Computed values

Q: What does PET-MAD-S 1.6 (machine-learned potential) give for the rubidium tantalum bromide RbTaBr6 (No. 166)?
A: The Hill shear modulus is 3.54 GPa, the VRH Young's modulus is 9.66 GPa, the elastic stiffness constant C11 is 13.37 GPa, the elastic stiffness constant C12 is 10.92 GPa, the elastic stiffness constant C13 is 7.88 GPa and the elastic stiffness constant C33 is 29.46 GPa.

Q: What does DFT-PBEsol give for Al2PtNiCo3Ti3 (No. 8) (uniaxially strained by -3.6% along [010], zero transverse strain)?
A: The net magnetic moment μ is 0.08 μB per atom.

Q: What does v2-sregTM give for the yttrium nickel manganese germanide Y2Ni3MnGe4 (No. 115) ((001) in-plane biaxial strain of -2.4%)?
A: The net magnetic moment μ is 0.30 μB per atom.

Task: estimate the PET-OMat-S (machine-learned potential) result for the titanium aluminum telluride Ti3AlTe6 (No. 148).
Answer: elastic stiffness constant C44 29.49 GPa, Poisson's ratio ν_H in the Hill approximation 0.178, longitudinal wave speed c_L in a polycrystal 3.005 km/s, transverse acoustic velocity v_T in polycrystalline form 1.881 km/s and Debye temperature from elastic constants 207.7 K